## bare, unpassivated (001) surface of the C54 polymorph of TiSi2, surface Ti atom (bonded to 6 Si, and to F and N of the adsorbate; 0.1 Å above the adsorbate-free surface's top heavy atom) beside reacted NF3 (split into N (on Si and Ti), F (on Si) and 2 × F (on Ti)), θ = 0.64 nm⁻²
PBEsol ΔSCF on r²SCAN+rVV10 geometries results
remark: its lab check passed, but had no case like this; the thin slab distorts; the surface is metastable, as it has a lower form; its calibration, in a metal, may not carry over; other products may be lower
core-level Ti 2p3/2 binding energy (from the Fermi level, calibrated to one measured line): 454.58 eV

## TiN(111), with a full layer of O in the places of the next N, and H on one O in three, surface Ti atom (bonded to 3 O, and to F of the adsorbate; 0.6 Å above the adsorbate-free surface's top heavy atom) beside adsorbed atomic F, coverage 1.08 per nm²
RPBE ΔSCF on r²SCAN+rVV10 geometries results
remark: its lab check passed, but had no case like this; an idealized termination; its calibration, in a metal, may not carry over; a bond of the surface opens
core-level Ti 2p3/2 binding energy (from the Fermi level, calibrated to one measured line): 455.93 eV

## amorphous HfO2 between TiN(001) electrodes with 5.2 more O per nm², Ti atom (bonded to 5 N at 1.97 to 2.14 Å; 2.3 Å from the defect's centre; in the electrode's outer plane) at an O vacancy (2.1 Å into the amorphous HfO2 from the electrode's outer plane) in a stack
r²SCAN ΔSCF results
remark: atoms' shifts narrowly missed their lab check; one small model of the interface; the stack has a lower, rebuilt form; includes a wider rearrangement of the stack; atoms move off their sites
core-level Ti 2p3/2 binding energy (from the Fermi level, calibrated to one measured line): 455.44 eV
core-level Ti 2p binding-energy shift (relative to the mean line inside the electrode without the defect): 0.38 eV

## bare anatase TiO2(101), surface Ti atom (bonded to 5 O; 0.9 Å below the surface's top heavy atom; one of 6 alike)
r²SCAN ΔSCF on r²SCAN+rVV10 geometries results
remark: its calibration, in a metal, may not carry over; less sure for a transition metal in a compound
core-level Ti 2p3/2 binding energy (from the vacuum level, calibrated to one measured line): 463.26 eV

## amorphous ZrO2 between TiN(001) electrodes, mean line of the regular Ti atoms inside the electrode in a stack
r²SCAN ΔSCF results
remark: one small model of the interface; the stack has a lower, rebuilt form
core-level Ti 2p3/2 binding energy (from the Fermi level, calibrated to one measured line): 455.13 eV

## TiN(111)/o-Hf0.5Zr0.5O2/TiN(111) capacitor, Ti atom (bonded to 3 N at 2.02 to 2.10 Å and 2 O at 2.12 to 2.27 Å; in the electrode's outer plane that the polarization points away from) in a stack
LAK ΔSCF on r²SCAN geometries results
remark: atoms' shifts narrowly missed their lab check; one small model of the interface; the stack's own moments are left out
core-level Ti 2p3/2 binding energy (from the Fermi level, calibrated to one measured line): 454.60 eV
core-level Ti 2p binding-energy shift (relative to the mean line inside the electrode): -0.38 eV

## bare Mo(110) surface, Ti atom (in Cl2Ti; bonded to 2 Cl, and to 4 Mo of the surface) of the adsorbed product of the step TiCl3* → TiCl2* + Cl* (earlier: TiCl4 dissociates at its bond to Cl), θ = 0.89 nm⁻²
r²SCAN ΔSCF on r²SCAN+rVV10 geometries results
remark: its lab check passed, but had no case like this; its calibration, in a metal, may not carry over; the product may have lower forms; less sure for a transition metal in a compound
core-level Ti 2p3/2 binding energy (from the Fermi level, calibrated to one measured line): 453.86 eV

## clean surface of InGaZnO4 in the amorphous phase, Ti atom (bonded to 4 Cl, and to 2 O of the surface) of intact adsorbed TiCl4, θ = 0.86 nm⁻²
HSE06 ΔSCF on r²SCAN+rVV10 geometries results
remark: its lab check passed, but had no case like this; one small patch, and a learned potential made the glass; its calibration, in a metal, may not carry over; less sure, as electrons probably drifted into a level that the hole pulls down; less sure for a transition metal in a compound
core-level Ti 2p3/2 binding energy (from the vacuum level of the adsorbate-free surface, calibrated to one measured line): 464.36 eV